CsNaSeF6 in P312 was studied in PET-MAD-S 1.6+D3(BJ) (machine-learned potential), where its lowest Γ-point phonon frequency excluding acoustic modes (imaginary reported as negative) equals 28.90 1/cm.
Within LDA, CsCl-type CoSi in Pm-3m is found to have an atomic volume of 10.2 Å^3/atom.
Ta<sub>3</sub>N<sub>2</sub>S in P6<sub>3</sub>/mmc was studied in MACE-MPA-0 (machine-learned potential) (remark: without LO-TO splitting), where its highest Γ-point phonon frequency equals 407 1/cm.
Within r2SCAN, NaAgHgGeSSe<sub>3</sub> in P1 is found to have a mean nearest-neighbour (NN) distance of sodium for a coordination number of 4 of 2.771 angstrom.
Within r²SCAN+D3(BJ), Tl<sub>3</sub>InP<sub>2</sub>Bi<sub>2</sub> in C2 is found to have a formation energy of 0.12 eV per atom.
AuBi<sub>3</sub>O<sub>6</sub> in P2/m was studied in LDA (remark: doubtful: it includes the strain energy of another functional's geometry), where its formation energy equals -1.27 eV per atom.
Within r²SCAN+rVV10, NiPtAl<sub>2</sub> in I-4m2 is found to have a formation energy of -0.79 eV per atom.
Within r2SCAN, HfZrTa<sub>2</sub>V<sub>4</sub>Ge<sub>4</sub> in I4mm is found to have an atomic volume of 15.8 Å^3/atom.
Within rVV10, V2O5 in P-1 (+2% uniaxial strain along [100]) is found to have a lowest Γ-point phonon frequency excluding acoustic modes (imaginary reported as negative) of 72.60 1/cm.
Ta<sub>2</sub>W<sub>3</sub>Ru<sub>4</sub> in P-3m1 was studied in r2SCAN, where its calculated density equals 15.64 g cm⁻³, its average nearest-neighbour interatomic distance equals 2.603 angstrom, its length of lattice vector a equals 4.437 angstrom, its lattice parameter c equals 8.203 angstrom and its average nearest-neighbor distance at the 8-coordinate Ru site equals 2.750 angstrom.
LuSc<sub>2</sub>Ga<sub>2</sub>N<sub>5</sub> in R-3m was studied in PBEsol, where its calculated band-gap energy equals 0.82 eV.
TiV<sub>2</sub>Co<sub>6</sub>Sn<sub>3</sub> in Immm (at 4 GPa) was studied in LDA, where its density of states N(E) averaged over approximately E<sub>F</sub> ± 0.4 eV equals 1.140 states/eV per atom, its spin polarization near the Fermi level equals 2.02 % and its largest single-site spin moment (m<sub>max</sub>) equals 0.868 μ_B.